{"formula": "amorphous 1:3:6 indium-gallium-zinc oxide", "case": "metal with a share of the trapped electrons at interstitial H (charge -1; with two electrons trapped on metals)", "xc": "HSE06 on r²SCAN geometries", "remark": "such values missed their lab check; a learned potential made the glass; some sites may ionize in a larger cell; some sites include a lasting rearrangement of the glass; most sites are probably less stable than at charge +1", "size of the quadrupole coupling C_Q of ⁷¹Ga (mean over 11 sites where that is Ga) [MHz]": 20.6, "size of the quadrupole coupling C_Q of ⁷¹Ga (lowest of 11 sites where that is Ga) [MHz]": 10.6, "size of the quadrupole coupling C_Q of ⁷¹Ga (highest of 11 sites where that is Ga) [MHz]": 28.0, "scatter (1σ) of the size of the quadrupole coupling C_Q of ⁷¹Ga (over 11 sites where that is Ga) [MHz]": 4.7}
{"formula": "amorphous indium gallium oxide with an atomic In:Ga ratio of 1:5", "case": "metal with a share of the trapped electrons at an O vacancy holding one H (charge -1; with two electrons trapped on metals)", "xc": "HSE06 on r²SCAN geometries", "remark": "such values missed their lab check; a learned potential made the glass; some sites may ionize in a larger cell; some sites aren't minima in HSE06; some sites include a lasting rearrangement of the glass; most sites are probably less stable than at charge +1", "size of the quadrupole coupling C_Q of ⁷¹Ga (mean over 42 sites where that is Ga) [MHz]": 22.9, "size of the quadrupole coupling C_Q of ⁷¹Ga (lowest of 42 sites where that is Ga) [MHz]": 6.4, "size of the quadrupole coupling C_Q of ⁷¹Ga (highest of 42 sites where that is Ga) [MHz]": 43.9, "scatter (1σ) of the size of the quadrupole coupling C_Q of ⁷¹Ga (over 42 sites where that is Ga) [MHz]": 6.6, "size of the quadrupole coupling C_Q of ⁷¹Ga (mean over the 25 sites where it's bonded to 3 O) [MHz]": 23.9, "size of the quadrupole coupling C_Q of ⁷¹Ga (mean over the 9 sites where it's bonded to 3 O and 1 H) [MHz]": 22.7}
{"formula": "amorphous In-Ga-Zn oxide (In:Ga:Zn = 1:1:4)", "case": "metal with a share of the trapped electrons at an O vacancy (charge 0)", "xc": "LAK on r²SCAN geometries", "remark": "such values missed their lab check; a learned potential made the glass; some sites include a lasting rearrangement of the glass", "size of the quadrupole coupling C_Q of ⁷¹Ga (mean over 12 sites where that is Ga) [MHz]": 17.6, "size of the quadrupole coupling C_Q of ⁷¹Ga (lowest of 12 sites where that is Ga) [MHz]": 8.5, "size of the quadrupole coupling C_Q of ⁷¹Ga (highest of 12 sites where that is Ga) [MHz]": 34.8, "scatter (1σ) of the size of the quadrupole coupling C_Q of ⁷¹Ga (over 12 sites where that is Ga) [MHz]": 7.5}